Calculated properties

Task: estimate the PET-MAD-S 1.6 (machine-learned potential) result for the N_C defect (site 1 of 2) in Ti5ZrC6 in C2/m (on 1 of 18 sublattice sites).
Answer: substitution energy -2.3 eV

Q: What does SevenNet-0 (machine-learned potential) give for the Fe_Pt defect (next to 8 Nb and 4 Pt) in Pt3Nb2 in C2/m (on 1 of 21 sublattice sites)?
A: The substitution energy is 1.6 eV.

Task: estimate the r2SCAN result for the AlCoVTi (110) surface in F-43m (4.2 Å slab).
Answer: highest spin moment of any atom 2.476 μB

Task: estimate the PET-OMAD-S (machine-learned potential) result for Ag substituting for Rh (next to 10 Ir and 2 Rh) in Ir5Rh3 in Cmmm (1 in 12).
Answer: substitution energy 1.5 eV

Q: What does HSEsol give for MnCrO2F2 in Cmmm?
A: The highest spin moment of any atom is 3.489 μB.

Task: estimate the LDA result for the neutral V_B defect in MgB2GeO6 in R-3 (40-atom supercell, referenced to the pure elements) (remark: doubtful: it includes the strain energy of another functional's geometry).
Answer: defect formation energy 11.3 eV

Q: What does r2SCAN give for a two-dimensional crystal of PtSSe in Cm (2 monolayers) (remark: doubtful)?
A: The valence band maximum below the vacuum level is 5.6 eV.

Q: What does r2SCAN give for the Sn_Bi defect in Bi2VHf6 in P31m (on 1 of 6 sublattice sites)?
A: The lattice parameter a is 7.785 Å, the lattice constant c is 3.760 Å, the average of the 9 shortest interatomic distances from the doping site is 3.020 Å and the lattice volume change on a per-atom basis is -0.429 %.